Simulation summary

According to rVV10, ordered Hf$_{0.6}$Zr$_{0.4}$S$_{1.2}$Se$_{0.8}$ [No. 156] (at 0.5 GPa) (remark: without LO-TO splitting) has an ω$_{max}$(Γ) of 325 cm⁻¹.
According to DFT-r2SCAN, Ag$_2$CdSnTe$_4$ [No. 121] (remark: without LO-TO splitting) has an ω$_{max}$(Γ) of 182 cm⁻¹.
According to DFT-HSE06, Bi$_2$CaMn$_2$ [No. 164] (remark: not the ground state; without LO-TO splitting) has an ω$_{max}$(Γ) of 183 cm⁻¹.
At the DFT (LDA) level, In2Ga2As3Sb [P3m1] (remark: without LO-TO splitting) shows an ω$_{max}$(Γ) of 253 cm⁻¹.